DFT results

compound, system, theory, remark, result
pristine (100) surface of TiN, "reaction C4H11O3Si* + H2 → Si(nBu)(OH)3 + H* at a full inhibitor layer of butyltrihydroxysilane (bound by Si(nBu)(OH)3 → SiC4H11O3* + ½ H2; 5.6 per nm²), 10 Pa gas pressure, 1.78 nm² cell", transition-state theory on rev-vdW-DF2//r2SCAN+rVV10, r2SCAN+rVV10 missed its lab check on layers' densities and losses; a higher saddle may lie on the way, "Arrhenius activation energy of the reaction from the adsorbed state at 250 °C 2.92 eV; log10 of the surface reaction rate constant relative to the adsorbed state, k in s⁻¹, T = 250 °C -18.3; log10(k_−1/s⁻¹) for the reverse step at 250 °C 9.9; log10 of the reactive sticking probability at 250 °C -30.2"
bare W(110), "reaction AlEt3 → C6H14Al* + H* (by C-H scission; AlEt3 = triethylaluminium) at a full inhibitor layer of butanethiol (bound by BuSH → C4H9S* + ½ H2; 6.1 per nm²), less one molecule per cell,, 1.48 nm² cell, gas at 10 Pa", transition-state theory on rev-vdW-DF2//r2SCAN+rVV10, "not checked against measurements; from a constrained structure, not a true saddle; its electronic state is in doubt; the inhibitors move aside, over an unknown barrier; the reference layer relaxed to a lower form; the top may be a constrained point on the way into the layer; with estimated vibrations", "Arrhenius activation energy of the reaction from the adsorbed state at 250 °C 1.23 eV; log10 of the surface reaction rate constant relative to the adsorbed state, k in s⁻¹, T = 250 °C -1.7"
clean Cu(111) surface, "reaction HfCp(OMe)3 → Hf(C5H5)(OMe)2* + OMe* (HfCp(OMe)3 = (cyclopentadienyl)trimethoxohafnium) at a full inhibitor layer of acetylacetone (enol) (bound by Hacac → C5H7O2* + ½ H2; 2.7 per nm²), 10 Pa gas pressure, 1.48 nm² cell", transition-state theory on r2SCAN+rVV10, "not checked against measurements; an unconfirmed saddle; the inhibitors move aside, over an unknown barrier; with estimated vibrations", "Arrhenius activation energy of the reaction from the adsorbed state at 250 °C 0.40 eV; log10 of the frequency factor for reaction of the adsorbed molecule in s⁻¹ at 250 °C 10.5; log10 of the surface reaction rate constant relative to the adsorbed state, k in s⁻¹, T = 250 °C 6.7; lg(rf / s⁻¹) per site, reverse reaction excluded, T = 250 °C -2.5"
"Ru(0001), with a quarter layer of O in hcp hollows (2×2)", "reaction HfCl4 → HfCl3* + Cl* at a full inhibitor layer of butanethiol (bound by BuSH → C4H9S* + ½ H2; 5.7 per nm²), less one molecule per cell,, 1.76 nm² cell, gas at 10 Pa", transition-state theory on optB88-vdW//r2SCAN+rVV10, "not checked against measurements; from a constrained structure, not a true saddle; the inhibitors move aside, over an unknown barrier; the reference layer relaxed to a lower form; the top may be a constrained point on the way into the layer; with estimated vibrations", "Arrhenius activation energy of the reaction from the adsorbed state at 250 °C 0.87 eV; log10 of the surface reaction rate constant relative to the adsorbed state, k in s⁻¹, T = 250 °C 3.7; log10(k_−1/s⁻¹) for the reverse step at 250 °C 5.1; lg(rf / s⁻¹) per site, reverse reaction excluded, T = 250 °C -4.8"
bare Mo(110), "reaction C3H9Si* + H2 → C3H10Si + H* at a full inhibitor layer of (diethylamino)trimethylsilane (bound by SiMe3(NEt2) → C4H10N* + SiC3H9*; 1.3 per nm²), 1.54 nm² cell, gas at 10 Pa", transition-state theory on r2SCAN+rVV10, this method missed its lab check on layers' densities and losses; a barrierless path may exist; a lower path may exist; the saddle may be that of another motion, "Arrhenius activation energy of the reaction from the adsorbed state at 250 °C 0.75 eV; log10 of the frequency factor for reaction of the adsorbed molecule in s⁻¹ at 250 °C 13.2; log10 of the surface reaction rate constant relative to the adsorbed state, k in s⁻¹, T = 250 °C 5.9; log10 of the reactive sticking probability at 250 °C -7.7"
"dried amorphous SiO2, with strained, exposed Si and 1.4 free OH per nm²", "reaction Hf(MeCp)2Me(OMe) → Hf(MeCp)2(OMe)* + Me* (opening one of the surface's Si-O bonds; Hf(MeCp)2Me(OMe) = methoxo(methyl)bis(methylcyclopentadienyl)hafnium), 1.45 nm² cell, gas at 10 Pa", transition-state theory on HSE06-D3(BJ)//r2SCAN+rVV10, r2SCAN+rVV10 missed its lab check on sticking probabilities; a higher saddle may lie on the way; one patch of a glass that a learned potential made; the slab has a lower form, "Arrhenius activation energy of the reaction from the adsorbed state at 250 °C 0.84 eV; log10 of the surface reaction rate constant relative to the adsorbed state, k in s⁻¹, T = 250 °C 4.8; log10(k_−1/s⁻¹) for the reverse step at 250 °C -10.1; log10 of the reactive sticking probability at 250 °C 0.0"
amorphous HfO2 with 6.7 OH per nm², "reaction O-H* + HfI4 → O-HfI3* + HI at a full inhibitor layer of (dimethylamino)trimethylsilane (bound by SiMe3(NMe2) + H* → SiC3H9* + C2H7N; 2.5 per nm²), less one molecule per cell,, 1.19 nm² cell, gas at 10 Pa", transition-state theory on optB88-vdW//r2SCAN+rVV10, "not checked against measurements; a higher saddle may lie on the way; a lower path may exist; from a constrained structure, not a true saddle; one patch of a glass that a learned potential made; the rate leaves out the wait in a deeper state, so may be far too fast; the top may be a constrained point on the way into the layer; with estimated vibrations", "Arrhenius activation energy of the reaction from the adsorbed state at 250 °C 0.78 eV; log10 of the surface reaction rate constant relative to the adsorbed state, k in s⁻¹, T = 250 °C 5.3"
"amorphous Si₃N₄, surface groups: 4.3 NH₂/nm² + 4.3 NH/nm²", "reaction N-H* + Hf(NMe2)4 → N-Hf(NMe2)3* + HNMe2 (Hf(NMe2)4 = tetrakis(dimethylamido)hafnium) at a full inhibitor layer of pinacolborane (bound by HBpin + H* → BC6H12O2* + H2; 1.7 per nm²), less one molecule per cell,, 10 Pa gas pressure, 1.16 nm² cell", transition-state theory on rev-vdW-DF2//r2SCAN+rVV10, not checked against measurements; crowded by its periodic images; its edge-sharing tetrahedra may be unusually reactive; one patch of a glass that a learned potential made; the slab has a lower form; with estimated vibrations, "Arrhenius activation energy of the reaction from the adsorbed state at 250 °C 0.19 eV; log10 of the surface reaction rate constant relative to the adsorbed state, k in s⁻¹, T = 250 °C 11.3"